Calculated properties

compound, case, functional, remark, bond length d(Ti-H) [Å], minimum bond distance r_min(Ti–Si) [Å], distance from Ti to its farthest bonded Si neighbor [Å], Ti(surface)-C(adsorbate) bond distance [Å], Ti(surface)-Al(adsorbate) bond distance [Å]
clean C54 TiSi2(001) surface, "surface Ti atom (bonded to H and 8 Si, and to C and Al of the adsorbate; 0.1 Å above the adsorbate-free surface's top heavy atom) beside intact adsorbed AlEt3, coverage 0.64 per nm²", r2SCAN+rVV10, "the thin slab distorts; the surface is metastable, as it has a lower form", 2.06, 2.60, 2.98, 2.46, 2.97